DFT results

* AlN, O at the N position adjacent to Li at the Al position, charge 0, spin 1/2, about Cs symmetry, nucleus: N with 3 Al at 1.82 to 1.85 Å and 1 Li at 1.92 Å, 3.31 Å from the atom with the most spin, mean of 2 alike: DD-PBE0 on HSE06 geometries (remark: the sign means little, as η is near 1) quadrupole coupling eQVzz/h of ¹⁴N -0.52 MHz